{"formula": "Zr3MoN5", "sg": "P-1", "xc": "r2SCAN", "average volume per atom [Å³/atom]": 11.7}
{"formula": "Ge2Se3", "sg": "C2", "xc": "r2SCAN+rVV10", "average volume per atom [Å³/atom]": 27.9}
{"formula": "ScWAs3", "sg": "Pnma", "xc": "r2SCAN+rVV10", "average volume per atom [Å³/atom]": 18.2}
{"formula": "Ba5Bi2O2", "sg": "P4/mmm", "xc": "r2SCAN+rVV10", "average volume per atom [Å³/atom]": 33.9}
{"formula": "PbMnZrO5", "sg": "C2/m", "xc": "r2SCAN+U+rVV10", "average volume per atom [Å³/atom]": 13.4}
{"formula": "LaMnAlO4", "sg": "P21/c", "xc": "r2SCAN+U", "average volume per atom [Å³/atom]": 14.2}
{"formula": "TiFeRhSn", "sg": "F-43m", "xc": "r2SCAN", "average volume per atom [Å³/atom]": 15.0}
{"formula": "Sn3Ge5", "sg": "P21/m", "xc": "r2SCAN", "average volume per atom [Å³/atom]": 27.3}